First-principles data

According to r2SCAN+U+rVV10, spinel Ni2GeO4 has a rigidity modulus of 92 GPa and an elastic modulus of 240 GPa.

According to Meep, on r2SCAN with the gap of HSE06, Na2AgPS4 (No. 4) has an ER of the wire-grid polarizer (WGP) at 193 nm of 37.6 dB and a WGP transmittance at 193 nm of 26 %.

According to DFT-r2SCAN, Nb6PtPb (No. 210) has a total magnetic moment per atom of 0.00 Bohr magnetons per atom.

At the r2SCAN+U level, ZnMo2O4 (Imma) shows a lowest zone-center optical mode frequency found in either magnetic configuration of 102 cm-1 and a spin-phonon shift Δω_s-ph at q = 0 of 71 cm-1.

At the DFT-r2SCAN level, BaSiN2 (No. 64) shows a total magnetic moment per atom of 0.00 Bohr magnetons per atom.

At the DFT-HSE06 level, Cs2TlCuVTe4 (No. 5) shows a calculated band gap E_g of 0.00 eV.

At the r2SCAN+U level, Na2CuOsO6 (No. 87) shows a ρ_calc of 5.88 g/cm3.

According to DFT-HSE06, AgCuAl2Te4 (No. 121) has a calculated min. direct gap of 1.49 eV, a ρ_calc of 5.25 g/cm3 and a decomposition energy ΔE_d (compound minus competing phases) of 24 meV per atom.